Task: estimate the r2SCAN on HSE06 geometries result for the (N_O–H_i) defect complex in α-quartz O2Si [P3221, trigonal] (charge -1, spin 1/2, about C1 symmetry, nucleus: O with 2 Si at 1.60 to 1.62 Å, 3.63 Å from the atom with the most spin) (remark: this charge is never the stable one).
Answer: e²qQ/h for ¹⁷O -5.05 MHz and atomic spin population (Voronoi partitioning) 0.007 electrons